| crystal | case | method | calculated E_g [eV] | experiment |
|---|---|---|---|---|
| cubic perovskite BaO3Ti | pressure: 12 GPa | B3LYP | 3.70 | BaO3Ti (Pm-3m) at ambient pressure: band gap 3.41 eV (thermal gap from high-temperature equilibrium conductivity (above 600 C), conductivity minimum vs PO2) |